Computed values

We ran r2SCAN on ThPaN3 [Pnma] and found that its volume per atom is 15.8 A^3/atom.
When Mg2Be3(PO4)3(OH)·6H2O [P6_3] is calculated with r²SCAN+SOC, the spin splitting ΔEVB is 1 meV and the conduction-electron spin splitting is 0.00 meV.
When K3Mn2USe6 [C2/m] is calculated with r²SCAN+rVV10, the Mn spin moment magnitude (with SOC) is 4.44 μ_B, the U spin moment magnitude (with SOC) is 1.39 μ_B and the net spin magnetic moment including spin–orbit interaction is 10.94 μB per formula unit.
When Y2RhIrAl4 [Amm2] is calculated with r2SCAN, the L* is 78, the color coordinate a* is 3, the CIELAB yellow-blue coordinate b* is 7 and the C* is 8.
We ran r²SCAN+SOC on Fr3GaO3 [C2/m] and found that its spin splitting ΔEVB is 0.00 meV, its linear-in-k valence-band spin-splitting parameter is 0.00 eV Å, its conduction-electron spin splitting is 0.00 meV and its conduction-band spin-splitting coefficient α is 0.00 eV Å.
We ran r2SCAN on Nb4Cu3 [P6/mmm] and found that its shear modulus μ is 71.4 GPa, its Young's modulus E is 189 GPa, its Poisson's coefficient ν is 0.33, its density is 8.78 g/cm³, its bulk modulus of elasticity is 180 GPa and its universal anisotropy factor AU is 0.50.
When LaPdZnSi2 [I-4m2] is calculated with r2SCAN, the unscreened free-carrier plasma energy ħω_p is 4.29 eV, the minimum Drude plasma frequency over polarization directions is 3.95 eV, the energy of the lowest plasmon mode is 15.10 eV, the threshold photon energy ħω_ib for interband absorption is 0.51 eV, the αs (opaque sample) is 47 % and the visible light transmission (VLT) through a 10 nm film is 26 %.
We ran r²SCAN+rVV10 on the 237Np nuclear gamma resonance (NGR) spectrum of UNpBr6 [C2/m] and found that its Np Mössbauer shift δ (w.r.t. NpAl2) is 29 mm/s.
When TaRhAu2 [I-4m2] is calculated with r2SCAN, the shortest Rh–Au distance is 2.82 Å and the shortest Ta–Au distance is 2.82 Å.
We ran r2SCAN on EuZnGe [P63/mmc] and found that its C_abs/V of a small sphere in water (400–700 nm) is 16 μm²/μm³ and its C_abs/V of a small sphere in water (700–1350 nm) is 4.1 μm²/μm³.
We ran r2SCAN on HfRuPt2 [P4/mmm] and found that its shear modulus μ is 143 GPa, its Young's modulus E is 361 GPa, its Poisson's coefficient ν is 0.27, its density is 17.8 g/cm³, its bulk modulus of elasticity is 256 GPa and its universal anisotropy factor AU is 0.37.
When Zn(BF4)2 [C2/c] is calculated with r²SCAN+rVV10, the hole band mass in a direction inclined at 14° to [100] is 5.7 m0, the hole effective mass at 14° from the normal to the ab plane is 14 m0 and the hole effective mass along [010] is 14 m0.